DFT results

Calculations on a free-standing 0.57 nm thick (110) film of CuAl2 [I4/mcm] (5 atomic layers, both faces Al-terminated and cut 1.35 Å above the next Al layer, with 4.9 N atoms/nm² adsorbed in an ordered layer on the top face) with PBEsol on rescaled r2SCAN geometries yield an electronic density of states D(E$_F$) per atom of the conducting material of 0.579 states/(eV atom).
With r2SCAN on PBEsol geometries, we obtain for randomly placed Ru atoms on Al sites in Ru2Al3 [I4/mmm] (12.0 per 100 lattice sites, or 20% of the Al sites) (remark: run without spin, though such a defect may be magnetic; a cell changed shape, which a film might not allow) a density of states at the Fermi level of 0.57 states/(eV atom).
Calculations on a free-standing 0.67 nm thick (111) film of Ta [No. 229] (7-layer slab) with PBEsol + non-self-consistent spin-orbit coupling on rescaled r2SCAN geometries (remark: functionals differ widely on its moments) yield a density of states at the Fermi level of 1.14 states/(eV atom).
With LDA on PBEsol geometries, we obtain for randomly placed interstitial O atoms in IrAl [No. 221] (6.1 for every 100 atomic sites of the perfect crystal) (remark: a cell changed shape, which a film might not allow; not fully relaxed) a density of states at the Fermi level of 0.24 states/(eV atom).
Calculations on a free-standing 1.88 nm thick (110) film of Nb [No. 229] (8-layer slab) with RPBE on rescaled r2SCAN geometries yield a density of states at the Fermi level of 1.43 states/(eV atom).
With PBEsol on rescaled r2SCAN geometries, we obtain for a free-standing 0.59 nm thick (001) film of NbAs [No. 109] (asymmetric slab of 4 atomic layers, ordered H adlayer (8.3 atoms/nm²) on the Nb-terminated top surface) (remark: functionals differ widely on its moments) an electronic density of states D(E$_F$) per atom of the conducting material of 0.898 states/(eV atom).
Calculations on antisite disorder in RuAl [No. 221] (long-range atomic order 0.91, ordered limit 1, random limit 0) with LDA on PBEsol geometries (remark: run without spin, though such a defect may be magnetic) yield a density of states at the Fermi level of 0.80 states/(eV atom) and an energy per atom relative to the perfect crystal of 0.053 eV per atom.
With GGA-PBEsol, we obtain for randomly placed interstitial C atoms in NiSi [Pnma] (6.2 per 100 lattice sites, begun on the site that a DFT search chose) (remark: the interstitials may not be on their most stable site; a cell changed shape, which a film might not allow; not fully relaxed) a density of states at the Fermi level of 0.33 states/(eV atom).
With PBEsol on rescaled r2SCAN geometries, we obtain for a free-standing 0.27 nm thick (11-20) film of Ru [No. 194] (2-layer slab) (remark: functionals differ widely on its moments) a density of states at the Fermi level of 1.92 states/(eV atom).
Calculations on randomly placed interstitial H atoms in Ir [No. 225] (5.8 for every 100 atomic sites of the perfect crystal) with GGA-PBEsol yield a density of states at the Fermi level of 0.84 states/(eV atom).
Calculations on a free-standing 1.05 nm thick (110) film of RhAl [Pm-3m] (5 atomic layers) with RPBE on rescaled r2SCAN geometries yield a density of states at the Fermi level of 0.360 states/(eV atom).
With PBEsol on rescaled r2SCAN geometries, we obtain for a free-standing 0.85 nm diameter [111] nanowire of NiAl [No. 221] (24-atom Al$_{12}$Ni$_{12}$ repeat unit) a density of states at the Fermi level of 0.523 states/(eV atom).
Calculations on randomly placed Ni vacancies in Ni$_2$Al$_3$ [No. 164] (c = 12.0/100 per lattice site, or 30% relative to Ni sites only) with GGA-PBEsol yield a density of states at the Fermi level of 0.34 states/(eV atom).
With r²SCAN, we obtain for a free-standing 1.09 nm diameter [2-1-10] nanowire of WC [No. 187] (26-atom W$_{13}$C$_{13}$ repeat unit) (remark: magnetic here, unlike the bulk, perhaps spuriously; functionals differ widely on its moments; its moments gain little, and may vanish with more k-points; another spin state competes) a density of states at the Fermi level of 0.377 states/(eV atom).
With PBEsol + non-self-consistent spin-orbit coupling on rescaled r2SCAN geometries, we obtain for a free-standing 0.69 nm thick (100) film of ZrN [No. 225] (3-layer slab) a density of states at the Fermi level of 0.342 states/(eV atom).
With r²SCAN, we obtain for a free-standing 1 nm diameter [110] nanowire of CoSi [No. 198] (46-atom Co$_{23}$Si$_{23}$ repeat unit) (remark: magnetic here, unlike the bulk, perhaps spuriously) a density of states at the Fermi level of 0.340 states/(eV atom).
Calculations on randomly placed Al vacancies in TiAl [No. 123] (c = 11.8/100 per lattice site, or 24% relative to Al sites only) with LDA on PBEsol geometries (remark: the lattice partly rebuilt itself on relaxing; a cell changed shape, which a film might not allow) yield a density of states at the Fermi level of 0.98 states/(eV atom).
Calculations on a free-standing 2.97 nm thick (101) film of WSi$_2$ [No. 139] (30 atomic planes, both surfaces ending in Si 0.99 Å above the adjacent W plane as cut) with PBEsol on rescaled r2SCAN geometries yield a density of states at the Fermi level of 0.263 states/(eV atom).
Calculations on antisite disorder in Al$_3$Ti [No. 139] (D0₂₂ structure, long-range order parameter S = 0.89, with 1 for perfect order and 0 for a random alloy) with GGA-PBEsol yield a density of states at the Fermi level of 0.49 states/(eV atom) and an energy per atom relative to the perfect crystal of 0.055 eV per atom.
With LDA on PBEsol geometries, we obtain for randomly placed Ti vacancies in Ti$_3$Al [No. 194] (c = 6.2/100 per lattice site, or 8% relative to Ti sites only) a density of states at the Fermi level of 1.0 states/(eV atom).
Calculations on a free-standing 0.73 nm thick (111) film of Mo [No. 229] (8 atomic layers thick, top surface covered by an ordered nitrogen overlayer at 5.8 atoms nm⁻²) with RPBE on rescaled r2SCAN geometries yield an electronic density of states D(E$_F$) per atom of the conducting material of 0.664 states/(eV atom).
With PBEsol on rescaled r2SCAN geometries, we obtain for a free-standing 0.21 nm thick (100) film of TiN [No. 225] (1 monolayer) a density of states at the Fermi level of 0.994 states/(eV atom).
With RPBE on rescaled PBEsol geometries, we obtain for a free-standing 0.98 nm diameter [110] nanowire of Pt [Fm-3m] (14 atoms per repeat) a density of states at the Fermi level of 1.42 states/(eV atom).
Calculations on a free-standing 0.43 nm thick (0001) film of Os [No. 194] (2-layer slab) with PBEsol on rescaled r2SCAN geometries yield a density of states at the Fermi level of 1.09 states/(eV atom).
With LDA on PBEsol geometries, we obtain for amorphous Ir65Al35 (melt-quenched) (remark: a learned potential made the glass) a N(E$_F$) of 0.66 states/(eV atom).
Calculations on amorphous Ru$_{20}$Al$_{80}$ (a-Ru$_{20}$Al$_{80}$) (prepared by the melt-quenching technique) with r2SCAN on PBEsol geometries (remark: a learned potential made the glass) yield a N(E$_F$) of 0.30 states/(eV atom).
Calculations on a free-standing 1.26 nm diameter [111] nanowire of CoAl [No. 221] (54-atom Al$_{27}$Co$_{27}$ repeat unit) with GGA-PBEsol (remark: functionals differ widely on its moments) yield a density of states at the Fermi level of 0.537 states/(eV atom).
Calculations on antisite disorder in Al$_3$Lu [No. 221] (long-range atomic order 0.74, ordered limit 1, random limit 0) with r2SCAN on PBEsol geometries yield a density of states at the Fermi level of 0.40 states/(eV atom) and an energy per atom relative to the perfect crystal of 0.151 eV per atom.
With r2SCAN on PBEsol geometries, we obtain for randomly placed interstitial O atoms in Ti [No. 194] (6.2 for every 100 atomic sites of the perfect crystal) a density of states at the Fermi level of 0.74 states/(eV atom).
With LDA on PBEsol geometries, we obtain for randomly placed Al vacancies in Al$_3$Zr [No. 221] (c = 5.8/100 per lattice site, or 8% relative to Al sites only) a density of states at the Fermi level of 0.31 states/(eV atom).
Calculations on a free-standing 0.48 nm diameter [2-1-10] nanowire of MoP [No. 187] (4-atom Mo$_2$P$_2$ repeat unit) with PBEsol on rescaled r2SCAN geometries yield a density of states at the Fermi level of 1.34 states/(eV atom).
With LDA on PBEsol geometries, we obtain for randomly placed Hf vacancies in HfAl [No. 63] (c = 6.2/100 per lattice site, or 12% relative to Hf sites only) a density of states at the Fermi level of 0.67 states/(eV atom).